First-principles data

Task: estimate the r²SCAN result for the (100) surface plane of W2MoSi6 in #69 (9.1 Å film).
Answer: average DOS within approximately ±0.2 eV of the Fermi level 0.437 states/eV per atom

Q: What does rev-vdW-DF2 give for neutral antisite W on the S sublattice (site 1 of 3) in W2S3Se in #156 (24-atom cell)?
A: The avg. 1NN radial relaxation around the defect (+ outward, − inward) is -0.090 Å and the largest host-atom relaxation distance is 0.104 Å.

Q: What does RPBE give for normal spinel Mg2SnO4 in Fd-3m (remark: doubtful: it includes the strain energy of another functional's geometry)?
A: The E_f is -2.07 eV/atom.

Q: What does r²SCAN give for a neutral Sb-on-Al antisite (site 1 of 3) in Al3SbP2 in Cc (36-atom cell)?
A: The avg. 1NN radial relaxation around the defect (+ outward, − inward) is 0.221 Å and the largest host-atom relaxation distance is 0.409 Å.

Task: estimate the HSE06 result for Sn2SSe in Pmn21.
Answer: calculated Eg^dir 1.500 eV

Task: estimate the PBEsol result for Li2Ga2Te3Se in #42.
Answer: average distance from Te to its 4 nearest neighbors 2.667 Å

Q: What does PBE+D3(BJ) give for a sheet of Sb2Se3 in #62 (4 layers)?
A: The electron affinity χ is 4.20 eV.
In experiments on Sb2Se3 (Pnma), the electron affinity is 4.15 eV.

Q: What does r²SCAN0 give for the (110) surface plane of chalcopyrite CuAlSe2 (4.0 Å film)?
A: The VBM depth below vacuum is 7.15 eV.